Formula	System	Theory	Remark	Overall reaction energy per removed atom [eV]
NiF₂(110)	reaction Ni* + 2 F* + 2 PMe3(g) → Ni vacancy + NiF2(PMe3)2(g) at a top Ni atom (originally bonded to 5 F), 1.20 nm² supercell	RPBE//r²SCAN+rVV10	not checked against measurements	0.33
sixfold-coordinated site on GaF₃(011̄2)	reaction Ga* + 3 F* + HCOOH(g) → Ga vacancy + GaF2(HCOO)(g) + HF(g) at a top Ga atom (originally bonded to 6 F), 2.01 nm² supercell	rev-vdW-DF2//r²SCAN+rVV10	r2SCAN+rVV10 missed its lab check on which materials etch	3.24